Calculated properties

(111) surface of silicon with one F atop every top-layer Si atom, etch step (*Si)3Si• + HF(g) → (*Si)3SiF + H(g) (the dangling bond taking F from HF), in-plane supercell area: 1.15 nm2
functional: r2SCAN+rVV10
remark: not checked against measurements
reaction energy (from the separated reactants to the separated products): 0.23 eV

free-standing monolayer 2H-WS$_2$ with W replacing S next to a vacancy of S in the opposite S plane
functional: r2SCAN+rVV10 + spin-orbit coupling
remark: such values missed their lab check
transition level above valence band (0/-1): 1.56 eV
transition level below conduction band (0/-1): 0.15 eV
transition level relative to the vacuum level (0/-1): -4.16 eV